First-principles data

Crystal; Symmetry; Case; Method; Result
NbNi; No. 129; -; WC; "density of states within about 0.2 eV of the Fermi energy 0.757 states/eV per atom; Fermi-surface average of vF 3.391 10⁵ m/s"
PdAu2Sn4; R-3m; +3% uniaxial strain along [0001]; GGA-PBEsol; "density of states within about 0.2 eV of the Fermi energy 0.412 states/eV per atom; E_strained − E_unstrained 3.805 meV per atom; σ_uniaxial (tensile > 0) 1.830 GPa"
BaLaAu2Zn2; No. 164; -; r2SCAN+SOC; density of states within about 0.2 eV of the Fermi energy 0.598 states/eV per atom
VWN; Imma; -; r2SCAN+SOC; density of states within about 0.2 eV of the Fermi energy 0.429 states/eV per atom